Calculated properties

When a sheet of CuAlTe2 (+3% uniaxial strain in its plane, at right angles to a shortest lattice vector) is calculated with PW91, the electron affinity is 3.92 eV.